First-principles data

hexagonal AlCTa₂ (P6₃/mmc), F at a vacancy trap on the Ta sublattice / RPBE on rescaled r2SCAN geometries (remark: not checked against measurements) / common logarithm of the vacancy content per matrix atom that puts half of the F in F–vacancy complexes at 100 °C -12.9 / common logarithm of the vacancy content per matrix atom that puts half of the F in F–vacancy complexes at 400 °C -7.3 / common logarithm of the vacancy content per matrix atom that puts half of the F in F–vacancy complexes at 800 °C -4.7